Q: What does DD-r2SCANH give for Ga4Se3S (P63mc) (+2.4% biaxial strain in the (0001) plane)?
A: The theoretical E_gap is 1.7 eV.